Compound	Symmetry	System	Theory	Remark	Result
BiSbS3	C2/m	-	PBEsol+D3	-	calculated energy band gap 0.22 eV
ordered In0.5Ga0.25Al0.25N	Cm	-	PBE+SOC	-	directionally averaged hole effective mass (harmonic mean) 0.325 mₑ
gamma-SnF2	P41212	(001) surface, 6.1 Å film	PBEsol	-	IP 5.62 eV
GaAl2PAs2	Cm	-	LDA	doubtful: it includes the strain energy of another functional's geometry	enthalpy of formation -0.45 eV atom⁻¹
CaBe2Ge2 (100) surface	P4/nmm	film 7.9 angstroms in thickness	RPBE+D3	doubtful: it includes the strain energy of another functional's geometry	γ_surf 1.10 J m⁻²
W6CoIr	Pm-3	-	PBE	-	enthalpy of formation 0.07 eV atom⁻¹
KIn2Ga2 (100) surface	I4/mmm	film 11.5 angstroms in thickness	PBEsol	-	⟨dNN⟩ 2.846 angstrom; slab thickness d between the centres of the outermost atoms 9.704 angstrom; shortest nearest-neighbor distance 2.534 angstrom
AgIn (100) surface	C2/m	film 9.8 angstroms in thickness	PBE	doubtful	mean density of states in a window of roughly ±0.2 eV centred on EF 0.385 states/eV per atom
ordered Y2Hf1.5Zr0.5O7	R-3m	-	PW91	doubtful: it includes the strain energy of another functional's geometry	ΔE_mix vs. Fd-3m Y2Hf2O7 and Fd-3m Y2Zr2O7 0.155 meV atom⁻¹
PbSnI6	R3	-	rev-vdW-DF2	-	enthalpy of formation -0.74 eV atom⁻¹
gallium telluride (GaTe)	R3m	2D sheet, 2-layer-thick film	r2SCAN+D3(BJ)	-	directionally averaged hole effective mass (harmonic mean) 1.578 mₑ
TaWSe2Te2	P3m1	Br substituting for Se (next to 3 Ta), under +2% of biaxial strain in the (0001) plane, 1 in 8	r2SCAN+rVV10	-	mean density of states in a window of roughly ±0.4 eV centred on EF 0.246 states/eV per atom